Computed values

According to r2SCAN+rVV10, monoclinic BiBr$_3$ in C2/m, No. 12 ((001) plane strained biaxially by +0.5%) has a d$_{max}$ from Bi to its first coordination shell of 2.880 Å and a (001) out-of-plane strain of -0.286 %. According to PBEsol, monoclinic BiScS$_2$ in C2/c, No. 15 (uniaxial strain ε = -0.8% along [010]) has a d$_{max}$ from Bi to its first coordination shell of 2.756 Å and a ⟨ε$_⊥$⟩ of 0.209 %. At the r2SCAN+D3(BJ) level, monoclinic Bi$_2$SrO$_4$ in C2/m, No. 12 ((100) plane strained biaxially by +1.5%) shows a d$_{max}$ from Bi to its first coordination shell of 2.299 Å.